Relaxed structures from a DFT study of AlI3 adsorbed on Al-terminated Al3Ta(110) precovered with 8.6 CH3 per nm²

They can include metastable forms and reference structures, such as a clean host or a free molecule. Learned potentials proposed many of the starting structures, and made any amorphous part.

A slab (Al67C12H36I3Ta18), relaxed in rev-vdW-DF2 with the first 48 atoms held:
136
Lattice="10.8783 0 0 -2.7196 12.8247 0 0 0 27.5" pbc="T T F"
Al 1.36 2.138 6
Al 4.079 2.138 6
Al 6.799 2.138 6
Al 9.518 2.138 6
Al -1.36 6.412 6
Al 1.36 6.412 6
Al 4.079 6.412 6
Al 6.799 6.412 6
Al -1.36 10.687 6
Al 1.36 10.687 6
Al 4.079 10.687 6
Al 6.799 10.687 6
Al 0 0 7.36
Ta 2.72 0 7.36
Al 5.439 0 7.36
Ta 8.159 0 7.36
Ta 0 4.275 7.36
Al 2.72 4.275 7.36
Ta 5.439 4.275 7.36
Al 8.159 4.275 7.36
Al 0 8.55 7.36
Ta 2.72 8.55 7.36
Al 5.439 8.55 7.36
Ta 8.159 8.55 7.36
Al 1.36 2.138 8.72
Al 4.079 2.138 8.72
Al 6.799 2.138 8.72
Al 9.518 2.138 8.72
Al -1.36 6.412 8.72
Al 1.36 6.412 8.72
Al 4.079 6.412 8.72
Al 6.799 6.412 8.72
Al -1.36 10.687 8.72
Al 1.36 10.687 8.72
Al 4.079 10.687 8.72
Al 6.799 10.687 8.72
Ta 0 0 10.079
Al 2.72 0 10.079
Ta 5.439 0 10.079
Al 8.159 0 10.079
Al 0 4.275 10.079
Ta 2.72 4.275 10.079
Al 5.439 4.275 10.079
Ta 8.159 4.275 10.079
Ta 0 8.55 10.079
Al 2.72 8.55 10.079
Ta 5.439 8.55 10.079
Al 8.159 8.55 10.079
Al 1.367 2.152 11.405
Al 1.346 6.416 11.442
Al 4.092 6.433 11.443
Al 6.804 6.429 11.392
Al 1.342 10.713 11.395
Al 4.05 10.698 11.444
Al 6.785 10.675 11.431
Al 4.067 2.146 11.453
Al 6.817 2.144 11.45
Al 9.543 2.107 11.471
Al 9.504 6.369 11.461
Al -1.366 10.652 11.457
Ta 5.463 4.296 12.694
Ta 2.685 8.566 12.689
Ta 5.416 12.795 12.687
Ta 0.051 4.248 12.81
Ta 8.093 8.505 12.817
Al 5.463 0.103 12.949
Al 2.774 4.379 12.892
Al -0.058 8.48 12.927
Al 5.361 8.643 12.905
Ta -0.002 12.803 12.854
Al 8.149 12.767 12.948
Al 8.202 4.157 12.976
Al 1.377 2.084 14.01
Al 6.774 6.27 14
Al 1.36 10.58 13.998
Al 4.098 2.287 14.248
Al -1.319 6.252 14.243
Al 1.397 6.583 14.216
Al -1.439 10.514 14.214
Al 4.042 10.664 14.249
Al 6.719 10.899 14.227
Al 9.434 1.878 14.253
Al 6.776 2.171 14.26
Al 4.09 6.376 14.264
H 0.281 4.4 15.037
H 7.726 8.649 15.012
H 3.024 0.067 15.121
C 1.029 3.592 15.292
C 6.997 7.82 15.268
C 1.065 12.08 15.317
H 6.046 8.304 15.522
H 1.951 4.109 15.579
H 1.997 12.587 15.596
C -1.018 9.982 16.11
C 9.81 1.561 16.194
C 3.746 2.294 16.242
C 6.897 2.663 16.211
H 0.579 3.127 16.177
C 9.133 5.816 16.169
C 1.203 6.937 16.191
H 7.434 7.391 16.18
H -0.019 9.527 16.201
C 3.755 10.415 16.229
H 0.646 11.588 16.205
H 8.154 5.328 16.3
C 4.344 6.268 16.259
C 6.923 11.073 16.319
H -0.113 1.051 16.396
H 7.843 3.168 16.437
H 6.083 3.365 16.435
H 0.268 7.458 16.428
H -1.734 9.206 16.422
H 2.778 9.95 16.436
H 7.823 11.693 16.397
H 8.997 0.903 16.534
H 2.768 1.879 16.529
H -0.987 5.096 16.514
H 5.309 5.804 16.516
H 2.034 7.607 16.455
H 5.973 11.573 16.53
H 3.803 3.327 16.616
H 4.513 9.731 16.65
H 7.009 10.027 16.633
H 3.555 5.639 16.7
H 4.511 1.71 16.772
H 9.771 2.454 16.834
H 1.261 6.043 16.828
H 4.293 7.251 16.753
H -1.069 10.795 16.85
H 3.801 11.355 16.802
H 6.812 1.793 16.883
H 9.173 6.678 16.851
Al 7.1 11.241 18.608
I -1.641 12.54 19.066
I 7.166 8.801 19.295
I 5.06 12.515 19.381

A slab (Al67C12H36I3Ta18), relaxed in rev-vdW-DF2 with the first 48 atoms held:
136
Lattice="10.8783 0 0 -2.7196 12.8247 0 0 0 27.5" pbc="T T F"
Al 1.36 2.138 6
Al 4.079 2.138 6
Al 6.799 2.138 6
Al 9.518 2.138 6
Al -1.36 6.412 6
Al 1.36 6.412 6
Al 4.079 6.412 6
Al 6.799 6.412 6
Al -1.36 10.687 6
Al 1.36 10.687 6
Al 4.079 10.687 6
Al 6.799 10.687 6
Al 0 0 7.36
Ta 2.72 0 7.36
Al 5.439 0 7.36
Ta 8.159 0 7.36
Ta 0 4.275 7.36
Al 2.72 4.275 7.36
Ta 5.439 4.275 7.36
Al 8.159 4.275 7.36
Al 0 8.55 7.36
Ta 2.72 8.55 7.36
Al 5.439 8.55 7.36
Ta 8.159 8.55 7.36
Al 1.36 2.138 8.72
Al 4.079 2.138 8.72
Al 6.799 2.138 8.72
Al 9.518 2.138 8.72
Al -1.36 6.412 8.72
Al 1.36 6.412 8.72
Al 4.079 6.412 8.72
Al 6.799 6.412 8.72
Al -1.36 10.687 8.72
Al 1.36 10.687 8.72
Al 4.079 10.687 8.72
Al 6.799 10.687 8.72
Ta 0 0 10.079
Al 2.72 0 10.079
Ta 5.439 0 10.079
Al 8.159 0 10.079
Al 0 4.275 10.079
Ta 2.72 4.275 10.079
Al 5.439 4.275 10.079
Ta 8.159 4.275 10.079
Ta 0 8.55 10.079
Al 2.72 8.55 10.079
Ta 5.439 8.55 10.079
Al 8.159 8.55 10.079
Al 1.374 2.145 11.442
Al 9.538 2.129 11.438
Al 4.093 2.166 11.366
Al 1.348 6.406 11.43
Al 4.074 6.437 11.443
Al 6.781 6.409 11.431
Al 9.497 6.368 11.396
Al 1.364 10.677 11.416
Al 4.088 10.688 11.433
Al 6.821 10.712 11.402
Al 6.811 2.124 11.454
Al -1.357 10.69 11.469
Ta 2.684 8.553 12.749
Ta 2.792 0.007 12.84
Ta -0.016 4.246 12.783
Ta 5.417 4.309 12.823
Ta 5.526 12.812 12.78
Al 5.546 0.013 12.855
Al 0.084 0.08 12.922
Al 8.121 4.132 12.927
Al 2.685 4.329 12.855
Al -0.024 8.512 12.882
Ta 8.125 8.509 12.955
Al 5.38 8.576 12.952
Al 4.121 2.139 13.914
Al -1.321 6.468 13.971
Al 6.765 10.589 13.991
Al 1.338 10.797 13.997
Al 9.566 2.123 14.232
Al 6.796 6.316 14.16
Al 1.413 6.356 14.16
Al 4.082 6.576 14.186
Al 4.06 10.715 14.182
Al 6.875 1.931 14.296
Al 1.413 2.17 14.273
Al -1.425 10.655 14.265
H -0.103 4.228 15.02
H 2.236 8.449 14.974
H 5.199 4.42 15.069
C -0.925 4.978 15.203
C 1.468 9.233 15.237
C 0.846 12.535 15.24
H 5.796 12.821 15.245
C 4.476 3.579 15.275
C 6.603 12.063 15.323
H 4.468 0.272 15.506
H 9.055 4.439 15.487
H 0.542 8.687 15.463
H 7.543 12.575 15.536
H 3.532 4.042 15.569
H 2.704 0.206 15.678
H 0.911 11.627 15.873
C 4.37 7.323 16.017
H 5.223 8.013 16.017
Al 8.067 8.281 16.041
H 4.932 3.098 16.145
H -0.565 5.539 16.079
C 1.809 5.934 16.105
H 1.867 9.63 16.181
C 3.78 10.972 16.166
C -1.439 11.056 16.237
H 6.321 11.44 16.194
C 6.587 1.638 16.277
C 1.796 2.208 16.266
C 9.556 2.265 16.276
H 2.82 5.558 16.282
H 3.492 7.932 16.267
H 2.807 11.394 16.44
H -1.509 12.144 16.386
H 5.613 1.204 16.541
H 2.844 2.032 16.542
H 1.131 5.17 16.497
H 7.348 0.937 16.64
H -0.464 2.845 16.623
H 8.669 2.8 16.63
H 4.521 11.659 16.582
H 1.529 3.192 16.676
H 1.69 6.83 16.726
H 3.903 10.013 16.687
H 9.581 1.292 16.779
H 1.189 1.461 16.799
I 7.1 5.668 16.817
H 4.521 6.606 16.831
H 8.56 10.648 16.752
H -0.57 10.69 16.797
H 6.703 2.565 16.858
I -0.801 7.862 17.685
I 6.581 9.39 17.943

A slab (Al67C12H36I3Ta18), relaxed in rev-vdW-DF2 with the first 48 atoms held:
136
Lattice="10.8783 0 0 -2.7196 12.8247 0 0 0 27.5" pbc="T T F"
Al 1.36 2.138 6
Al 4.079 2.138 6
Al 6.799 2.138 6
Al 9.518 2.138 6
Al -1.36 6.412 6
Al 1.36 6.412 6
Al 4.079 6.412 6
Al 6.799 6.412 6
Al -1.36 10.687 6
Al 1.36 10.687 6
Al 4.079 10.687 6
Al 6.799 10.687 6
Al 0 0 7.36
Ta 2.72 0 7.36
Al 5.439 0 7.36
Ta 8.159 0 7.36
Ta 0 4.275 7.36
Al 2.72 4.275 7.36
Ta 5.439 4.275 7.36
Al 8.159 4.275 7.36
Al 0 8.55 7.36
Ta 2.72 8.55 7.36
Al 5.439 8.55 7.36
Ta 8.159 8.55 7.36
Al 1.36 2.138 8.72
Al 4.079 2.138 8.72
Al 6.799 2.138 8.72
Al 9.518 2.138 8.72
Al -1.36 6.412 8.72
Al 1.36 6.412 8.72
Al 4.079 6.412 8.72
Al 6.799 6.412 8.72
Al -1.36 10.687 8.72
Al 1.36 10.687 8.72
Al 4.079 10.687 8.72
Al 6.799 10.687 8.72
Ta 0 0 10.079
Al 2.72 0 10.079
Ta 5.439 0 10.079
Al 8.159 0 10.079
Al 0 4.275 10.079
Ta 2.72 4.275 10.079
Al 5.439 4.275 10.079
Ta 8.159 4.275 10.079
Ta 0 8.55 10.079
Al 2.72 8.55 10.079
Ta 5.439 8.55 10.079
Al 8.159 8.55 10.079
Al 4.072 2.149 11.431
Al 6.816 2.143 11.446
Al 1.368 2.151 11.395
Al 1.344 6.42 11.44
Al 4.094 6.438 11.446
Al 6.804 6.428 11.393
Al 1.343 10.715 11.394
Al 4.05 10.698 11.444
Al 9.545 2.104 11.477
Al 9.504 6.369 11.463
Al -1.364 10.65 11.467
Al 6.79 10.667 11.457
Ta 5.46 4.29 12.693
Ta 2.684 8.573 12.691
Ta 5.412 12.794 12.683
Ta 0.053 4.245 12.803
Ta 8.103 8.489 12.82
Al 5.464 0.097 12.947
Al 2.773 4.385 12.887
Al -0.057 8.489 12.935
Al 5.362 8.658 12.912
Al 8.149 12.746 12.942
Ta 0.004 12.821 12.857
Al 8.205 4.147 12.974
Al 1.366 2.087 13.981
Al 6.773 6.261 13.997
Al 1.351 10.59 13.994
Al 6.777 2.151 14.232
Al 4.101 2.296 14.211
Al -1.317 6.243 14.244
Al 1.398 6.583 14.203
Al 9.436 1.841 14.278
Al 4.09 6.37 14.265
Al -1.453 10.509 14.256
Al 4.029 10.686 14.265
Al 6.707 10.917 14.285
H 0.28 4.409 14.991
H 7.722 8.656 14.999
H 3.007 0.084 15.132
C 1.039 3.606 15.25
C 7.01 7.81 15.257
C 1.064 12.108 15.301
H 1.945 4.148 15.546
H 6.065 8.292 15.532
H 2.001 12.61 15.571
H 0.584 3.165 16.146
C 9.901 1.505 16.201
C 6.961 2.577 16.191
C 9.124 5.759 16.16
C 1.155 6.965 16.167
H 7.471 7.38 16.156
C -1.019 10.043 16.169
C 3.699 10.478 16.247
H 0.671 11.6 16.192
C 3.798 2.381 16.32
H 8.142 5.274 16.278
C 4.3 6.273 16.266
H -0.022 9.593 16.29
C 6.88 10.999 16.289
H -0.01 0.997 16.351
H 6.204 3.33 16.449
H 0.218 7.494 16.376
H 1.982 7.641 16.43
H 9.118 0.817 16.549
H 2.79 1.973 16.461
H 7.931 3.016 16.45
H 3.91 3.461 16.494
H -0.999 5.029 16.493
H -1.75 9.284 16.488
H 2.712 10.037 16.46
H 5.251 5.794 16.55
H 7.763 11.576 16.588
H 4.62 1.752 16.682
H 3.486 5.685 16.721
H 4.266 7.269 16.737
H 4.451 9.792 16.671
H 5.999 11.542 16.654
H 6.822 1.697 16.841
H 1.202 6.083 16.822
H 6.917 10.027 16.797
H 3.769 11.431 16.797
H 9.879 2.384 16.861
H 9.17 6.605 16.862
H -1.094 10.886 16.871
Al 3.516 2.412 18.626
I 1.377 3.709 19.013
I 0.602 12.764 19.117
I 5.533 3.571 19.57

A slab (Al67C12H36I3Ta18), relaxed in rev-vdW-DF2 with the first 48 atoms held:
136
Lattice="10.8783 0 0 -2.7196 12.8247 0 0 0 27.5" pbc="T T F"
Al 1.36 2.138 6
Al 4.079 2.138 6
Al 6.799 2.138 6
Al 9.518 2.138 6
Al -1.36 6.412 6
Al 1.36 6.412 6
Al 4.079 6.412 6
Al 6.799 6.412 6
Al -1.36 10.687 6
Al 1.36 10.687 6
Al 4.079 10.687 6
Al 6.799 10.687 6
Al 0 0 7.36
Ta 2.72 0 7.36
Al 5.439 0 7.36
Ta 8.159 0 7.36
Ta 0 4.275 7.36
Al 2.72 4.275 7.36
Ta 5.439 4.275 7.36
Al 8.159 4.275 7.36
Al 0 8.55 7.36
Ta 2.72 8.55 7.36
Al 5.439 8.55 7.36
Ta 8.159 8.55 7.36
Al 1.36 2.138 8.72
Al 4.079 2.138 8.72
Al 6.799 2.138 8.72
Al 9.518 2.138 8.72
Al -1.36 6.412 8.72
Al 1.36 6.412 8.72
Al 4.079 6.412 8.72
Al 6.799 6.412 8.72
Al -1.36 10.687 8.72
Al 1.36 10.687 8.72
Al 4.079 10.687 8.72
Al 6.799 10.687 8.72
Ta 0 0 10.079
Al 2.72 0 10.079
Ta 5.439 0 10.079
Al 8.159 0 10.079
Al 0 4.275 10.079
Ta 2.72 4.275 10.079
Al 5.439 4.275 10.079
Ta 8.159 4.275 10.079
Ta 0 8.55 10.079
Al 2.72 8.55 10.079
Ta 5.439 8.55 10.079
Al 8.159 8.55 10.079
Al 4.065 2.146 11.449
Al 6.814 2.146 11.448
Al 1.364 2.152 11.403
Al 1.348 6.416 11.444
Al 4.091 6.434 11.442
Al 6.806 6.429 11.388
Al 1.344 10.712 11.396
Al 4.051 10.697 11.423
Al 9.54 2.108 11.482
Al 9.507 6.37 11.459
Al -1.366 10.652 11.461
Al 6.789 10.672 11.453
Ta 5.462 4.298 12.691
Ta 2.692 8.574 12.695
Ta 5.401 12.795 12.687
Ta 0.054 4.248 12.808
Ta 8.103 8.491 12.813
Al 2.776 4.371 12.886
Al -0.054 8.487 12.93
Al 5.369 8.648 12.903
Ta -0.007 12.804 12.857
Al 8.142 12.765 12.935
Al 5.451 0.098 12.957
Al 8.207 4.152 12.974
Al 1.367 2.082 14.006
Al 6.784 6.266 13.994
Al 1.354 10.592 13.993
Al 6.77 2.165 14.237
Al 4.092 2.268 14.244
Al -1.317 6.259 14.239
Al 4.092 6.368 14.248
Al 1.401 6.589 14.219
Al -1.455 10.512 14.239
Al 4.03 10.663 14.216
Al 9.422 1.829 14.299
Al 6.705 10.915 14.251
H 0.283 4.407 15.028
H 7.705 8.678 14.986
H 2.995 0.021 15.197
C 6.989 7.835 15.24
C 1.032 3.598 15.281
C 1.071 12.066 15.353
H 6.04 8.314 15.507
H 1.955 4.112 15.567
H 1.99 12.61 15.608
H 7.437 7.412 16.15
C -1.034 9.999 16.137
C 9.814 1.583 16.249
C 3.763 2.302 16.242
C 6.905 2.725 16.169
H 0.581 3.137 16.168
C 9.135 5.835 16.169
C 4.335 6.229 16.238
C 1.206 6.928 16.193
H -0.048 9.523 16.245
C 6.957 11.084 16.237
H 0.712 11.53 16.244
H 8.149 5.368 16.312
C 3.819 10.441 16.31
H 7.857 3.226 16.38
H 6.098 3.444 16.364
H 0.29 7.483 16.427
H -1.78 9.252 16.449
H 2.931 9.81 16.419
H -0.108 1.075 16.456
H 2.784 1.89 16.535
H -0.995 5.107 16.517
H 5.295 5.754 16.494
H 2.055 7.566 16.476
H 7.86 11.658 16.479
H 9.012 0.932 16.624
H 3.818 3.339 16.605
H 4.776 9.964 16.551
H 3.711 11.498 16.595
H 6.111 11.683 16.603
H 3.538 5.605 16.671
H 4.53 1.727 16.778
H 9.778 2.506 16.845
H 1.228 6.031 16.829
H 9.197 6.706 16.839
H 4.298 7.202 16.751
H 6.995 10.147 16.809
H 6.807 1.88 16.867
H -1.08 10.824 16.863
Al 3.811 10.431 18.62
I 1.419 9.879 19.192
I 4.473 12.792 19.238
I 5.504 8.67 19.272
